Computed values

Nb3Ag2 (P63/mmc); DFT (PBEsol); computed bandgap energy: 0.00 eV
tetragonal MnPb4Se4Te (I-4, tetragonal); DFT (PBEsol); lowest optical phonon frequency at Γ (imaginary shown as negative): 24.44 cm-1